Formula; Space group; System; Functional; Remark; Base-10 logarithm of the solid solubility of chlorine at 100 °C in atoms per matrix atom; Base-10 logarithm of the solid solubility of chlorine at 400 °C in atoms per matrix atom; Base-10 logarithm of the solid solubility of chlorine at 800 °C in atoms per matrix atom
AuAl2; Fm-3m; Cl_i center, in equilibrium with Cl2 at 1 bar, compound phases excluded; r2SCAN+rVV10 on rescaled r2SCAN geometries; not checked against measurements; -32.2; -19.3; -13.2
Mo; Im-3m; Cl bound to a monovacancy, exposed to Cl2 gas at 1 bar, equilibrium vacancy population, compound formation suppressed; r2SCAN+rVV10 on rescaled r2SCAN geometries; not checked against measurements; -44.7; -26.3; -17.8